DFT results

Al1 Fe1 Ga1 Ta6 [No. 174]; DFT-r2SCAN; near-Fermi-level density of states (DOS, window half-width ≈ 0.2 eV): 0.551 states/eV per atom
O4 U1 Y1 [No. 123]; DFT-HSE06 (remark: doubtful); near-Fermi-level density of states (DOS, window half-width ≈ 0.2 eV): 0.110 states/eV per atom; spin polarization P close to the Fermi level: 100 %
Mo2 Nb1 Se2 Te4 [No. 156]; rev-vdW-DF2; near-Fermi-level density of states (DOS, window half-width ≈ 0.2 eV): 0.538 states/eV per atom
Al2 Ni1 Ru4 W1 [No. 166]; DFT-HSE06; near-Fermi-level density of states (DOS, window half-width ≈ 0.2 eV): 0.446 states/eV per atom
As1 Pd1 Sr1 [No. 187], same cell size and shape as BaPdAs; sX-LDA; near-Fermi-level density of states (DOS, window half-width ≈ 0.2 eV): 0.403 states/eV per atom; mean Fermi speed: 6.690 10⁵ m/s
Pb1 Pd2 [No. 194]; SCAN+rVV10; near-Fermi-level density of states (DOS, window half-width ≈ 0.2 eV): 0.464 states/eV per atom
Pb2CdZnSe4 [Pmmm]; revTPSS; near-Fermi-level density of states (DOS, window half-width ≈ 0.2 eV): 0.185 states/eV per atom
Bi1 Cu2 In5 Ni2 [No. 156], same cell size and shape as Ni2Ag2In5Bi; DFT-HSE06; near-Fermi-level density of states (DOS, window half-width ≈ 0.2 eV): 0.378 states/eV per atom
As1 Hg1 In1 [No. 12], uniaxially strained by +2.4% along [001]; MGGAC; near-Fermi-level density of states (DOS, window half-width ≈ 0.2 eV): 0.325 states/eV per atom
α-Ta2C; MS2 (remark: doubtful: the k-mesh, or the interpolation on it, may be too coarse); near-Fermi-level density of states (DOS, window half-width ≈ 0.2 eV): 0.241 states/eV per atom
Cr3 Fe5 [No. 65], -1% (001) biaxial strain; DFT-r2SCAN (remark: doubtful); near-Fermi-level density of states (DOS, window half-width ≈ 0.2 eV): 0.960 states/eV per atom; spin polarization P close to the Fermi level: -25.69 %; largest single-site spin moment (m_max): 2.287 μB
Ga2 O2 Sn1 Ti5 [No. 38]; DFT-r2SCAN; near-Fermi-level density of states (DOS, window half-width ≈ 0.2 eV): 0.498 states/eV per atom
Al3 Ce1 Pt2 [No. 191], same cell size and shape as CeNi2Al3; DFT-HSE06; near-Fermi-level density of states (DOS, window half-width ≈ 0.2 eV): 0.421 states/eV per atom
ordered LiGa1.5Al0.5In [No. 71], same cell size and shape as Zn2Ga3AlIn2; DFT-HSE06; near-Fermi-level density of states (DOS, window half-width ≈ 0.2 eV): 0.326 states/eV per atom
Eu3 Pt4 Ti1 [No. 123]; DFT-PBEsol (remark: doubtful); near-Fermi-level density of states (DOS, window half-width ≈ 0.2 eV): 2.910 states/eV per atom
Al3 Ni1 [No. 47]; DFT (LDA); near-Fermi-level density of states (DOS, window half-width ≈ 0.2 eV): 0.403 states/eV per atom; mean Fermi speed: 7.370 10⁵ m/s